Simulation summary

Formula; Symmetry; Theory; Result
Sr2HfGeO6; P4/mmm; r2SCAN meta-GGA; "shortest Ge–O bond length 1.81 angstrom; shortest Hf–O bond length 2.01 angstrom; shortest Sr–O bond length 2.71 angstrom"
AsOF; P21; r²SCAN+rVV10; "shear modulus G 10.2 GPa; Young's modulus E 24.3 GPa; Poisson's ratio 0.19; crystal density 3.81 g/cm^3; B 10.7 GPa; elastic anisotropy (universal index) 5.6"
roemerite (Fe3(SO4)4·14H2O); -; r²SCAN+U+rVV10; magnetic moment 0.22 μ_B/atom
Ni4AlGe; Pmc21; r2SCAN meta-GGA; "plasma frequency 2.83 eV; √⟨v_F²⟩ 3.13 ×10⁵ m/s; ρλ 20.9 ×10⁻¹⁶ Ω m²; minimum plasma frequency 2.33 eV; maximum Drude plasma frequency 3.59 eV; product of resistivity and electron mean free path along the most favourable axis 13.2 ×10⁻¹⁶ Ω m²"